First-principles data

formula	space group	case	method	remark	result
indium gallium selenide InGaSe₂	P3m1	at 2 GPa	HSE06+D3	-	lattice constant a 3.838 Å; lattice constant c 16.02 Å; density 5.565 g/cm³; mean distance to the nearest neighbour 2.533 Å; shortest distance from Ga to its first shell of neighbours 2.475 Å; longest distance from Ga to its first shell of neighbours 2.598 Å
magnesium calcium oxide MgCaO₂	Pmmn	-	DFT-PBEsol	-	theoretical smallest direct gap 4.310 eV
Hf-Ag-Ga compound Hf₃AgGa₂	P4/mmm	-	r²SCAN+D3(BJ)	-	density of states within about 0.2 eV of the Fermi level 0.656 states/eV per atom
K2CsNbO4	I-4	-	HISS+SOC	-	theoretical band gap 5.64 eV
Ta-Rh compound TaRh	P4/mmm	-	DFT-r2SCAN	without LO-TO splitting	highest zone-center phonon 199 cm-1
Al4 As4 S1 Zn1	R3m	+2.4% biaxial strain in the (0001) plane	DFT-r2SCAN	-	lattice constant a 4.083 Å; lattice constant c 48.01 Å; density 3.631 g/cm³; mean distance to the nearest neighbour 2.421 Å; shortest distance from Al to its first shell of neighbours 2.283 Å; longest distance from Al to its first shell of neighbours 2.483 Å
calcium platinum nickel nitride Ca₂PtNiN	P4/mmm	-	DFT-HSE06	-	theoretical band gap 0.00 eV
Sr-Pb-Bi compound SrPb₂Bi	P4/mmm	-	PET-MAD-S 1.6 (machine-learned potential)	-	bulk modulus 39 GPa
cesium lithium copper bromide CsLiCu₂Br₄	I222	-0.5% uniaxial strain along [100]	MACE-MPA-0+D3(BJ) (machine-learned potential)	-	volume 31.3 Å³/atom
Zr-Pt-Rh-Zn compound Zr₃PtRh₂Zn₃	P6̄2m	-	DFT-r2SCAN	-	theoretical band gap 0.00 eV
As2 Bi1 H3 Sr3 Zn3	R3	-	r²SCAN+SOC	-	hole mass (harmonic mean over directions) 0.190 m_e; energy of mixing from SrZnBiH and SrZnAsH in the P3m1 structure 9.570 meV/atom
Sr-Mg-Bi compound Sr₂MgBi₂	Cmc2₁	-	DFT-r2SCAN	without LO-TO splitting	highest zone-center phonon 234 cm-1